Computed values

A surface Mo atom (bonded to H and 10 Mo; level with the adsorbate-free surface's top heavy atom; one of 2 alike) beside reacted NiCp2 (split into C10H9Ni (on Mo) and H (on Mo)) on adsorbate-free Mo(110) (adsorption density 0.89 nm⁻²) was studied in r2SCAN ΔSCF on r2SCAN+rVV10 geometries (remark: its lab check passed, but had no case like this; other products may be lower), where its BE(Mo 3d5/2) relative to the Fermi edge with single-line experimental calibration equals 227.70 eV, its Mo 3d5/2 chemical shift referenced to the substrate's own Mo 3d5/2 line equals -0.20 eV, its initial-state component of the Mo 3d5/2 binding energy shift with respect to the substrate line equals -0.13 eV and its final-state relaxation term in BE(Mo 3d5/2) − BE(substrate Mo 3d5/2) equals -0.07 eV.
Within PBEsol ΔSCF on r2SCAN+rVV10 geometries, a Mo atom (bonded to 5 Cl, and to N and 2 Ta of the surface) of intact adsorbed MoCl5 on clean cubic TaN(100) in a distorted geometry (adsorption density 0.65 nm⁻²) (remark: its lab check passed, but had no case like this; the thin slab distorts; the surface is metastable, as it has a lower form; may be in another magnetic state; the slab is probably too thin, so it may be 0.4 eV off; its calibration, in a metal, may not carry over; less sure for a transition metal in a compound) is found to have a BE(Mo 3d5/2) relative to the Fermi edge with single-line experimental calibration of 228.32 eV.